crystal & space group & case & functional & remark & result \\
\hline
Nb₃Ta₁₀ & #2 & under an applied pressure of 12 GPa & BEEF-vdW & - & calculated Eg 0.00 eV \\
HgRb₂F₆ & #225 & - & r2SCAN meta-GGA & - & unit-cell parameter a 8.611 Å; mass density 5.050 g cm⁻³; mean nearest-neighbor separation 2.305 Å; shortest bond length from Hg to its first coordination sphere 2.093 Å; longest Hg bond length in the first coordination shell 2.093 Å \\
Zn₂SnCdTe₄ & #39 & - & r2SCAN meta-GGA & doubtful: it includes the strain energy of another functional's geometry & ΔHf -0.36 eV/atom \\
MnCa₂O₃Br & #129 & - & HSE06+D3(BJ) & not the ground state & V/N 14.8 A^3/atom \\